MnNi2 [C2/m] was studied in r2SCAN (remark: not the ground state), where its magnetization M equals 1.7 μ_B/atom.
Within LDA, MgPt2Ni [Cmmm, No. 65] (sheared by +4.5% between the [010] and [100] axes) is found to have a magnetization M of 0.0 μ_B/atom.
WCr5 [Cmmm] was studied in PBEsol (remark: doubtful: it relaxed to a cell whose proportions differ from the given one's by over 8%), where its magnetization M equals 0.0 μ_B/atom.
Within r2SCAN+rVV10, Co2AlSi [P4/mmm] is found to have a magnetization M of 0.3 μ_B/atom.
Mn2SnS4 [Cmmm, No. 65] (sheared by +2.25% between the [010] and [100] axes) was studied in OFR2, where its magnetization M equals 0.0 μ_B/atom.
Within OFR2, Fe5Al3 [Im-3m, No. 229] is found to have a magnetization M of 0.5 μ_B/atom.
Within optB88-vdW+SOC, Zr2VFe3 [R-3m, No. 166] (remark: doubtful) is found to have a magnetization M of 0.5 μ_B/atom.
Gd5AsSb4 [I4/mmm] (on the lattice of Y5AsSb4) was studied in r2SCAN, where its magnetization M equals 3.5 μ_B/atom.